DFT results

compound & symmetry & system & method & direction-averaged κ$_{L}$ (50 nm grains, 300 K, HSE06 phonon BTE, one element's mass modified) [W/m-K] \\
\hline
Ba2Cu2ThS5 & C2/m & temperature: 300, grain: 50, mass of: Th, mass: 45.0 & Boltzmann equation in the hybrid HSE06, with Th's mass set to 45 & 1.16 \\